Calculated properties

Formula  Symmetry  System  Functional  Remark  Calculated minimum direct energy gap [eV]
Ti2GeO6  C2/c  (010) surface, 12.3 Å film  r²SCAN  -  3.570
Al2GaO6Sc  P-3m1  (10-10) facet, 8.2 Å thick film  vdW-DF2  -  2.418
AlAs3BGa  Cm  (010) facet, 7.5 Å thick film  HSE  -  1.251
BaSe3Si  C2/m  (001) facet, 16.0 Å thick film  HSE  -  3.213
B2Ba2CaS6  C2/m  (100) facet, 14.9 Å thick film  MS-PBEl  -  2.477
Ag2GeTe3  Cmc21  (110) facet, 6.6 Å thick film  HSE  -  1.760
AsCdCs2H  P21/m  -  HSE  -  2.113
Br5InNa4  -  (100)-cut slab, approximately 14 Å thick, {310} in cubic notation, with lithium replacing the outermost sodium  r²SCAN  -  2.638
Pb3S5Sn2  C2/m  (100) facet, 10.6 Å thick film  HSE  -  0.787
CuKTe  P-6m2  (11-20) facet, 6.6 Å thick film  HISS  -  2.683
CdInSSb  R3m  (11-20) facet, 8.8 Å thick film  HSEsol  -  1.759
AlBiO3  Pcca  (001) facet, 14.7 Å thick film  HISS+SOC  -  3.277
GePtTe  Pca21  (010) facet, 18.9 Å thick film  HSE  -  0.716
BeZn3Se4  R3m  (11-20) surface, 5.8 Å film  r²SCAN  -  2.694
Cs3O4Re  I-42m  -  HSE  -  3.309
MgS3Zn2  Imm2  (010) facet, 11.6 Å thick film  sX-LDA  -  3.414
CaGeMg  Pnma  (100) facet, 11.1 Å thick film  evGW0@r2SCAN  -  0.589
Ba2CaS3  Immm  (010) facet, 12.3 Å thick film  HSE  -  3.142
Al2GeMgO6  C2/c  (100) facet, 7.9 Å thick film  r²SCAN  -  3.730
Br4Cs5H  I4/mmm  (110) facet, 10.7 Å thick film  r²SCAN  -  3.286
H3HgP  P21/m  2D sheet, 2 monolayers  HISS+SOC  -  3.097
As2BRb3  C2/c  (110) facet, 6.5 Å thick film  GGA-PBEsol  -  1.236
Sr2ScBiO6  R-3  -  vdW-DF  -  2.299
AsRhTi  F-43m  -  HSE  -  2.382
Cd2STe4Zn3  R3m  (11-20) facet, 4.3 Å thick film  r²SCAN  -  2.739
Ba2HfO4  I4/mmm  (001) facet, 13.3 Å thick film  HSE06@PBE  doubtful: the cell, or its vacuum, may be too small for this result  4.214
HfS8Sn2Zr  I-4m2  -  GGA-PBEsol  -  0.884
LiNaO2Zn  C2/m  (100) facet, 15.8 Å thick film  HISS  -  4.197
AtBaBiSr  R3m  -  r2SCAN+D4+SOC  -  0.873
BiInF6  R-3  (11-20) surface, 11.7 Å film  r²SCAN  -  5.020
CsKPdH2  I4mm  (110) surface, 12.0 Å film  HSE  -  2.101
CdGa4SSb4  R3m  (11-20) facet, 8.6 Å thick film  GGA-PBEsol  -  1.077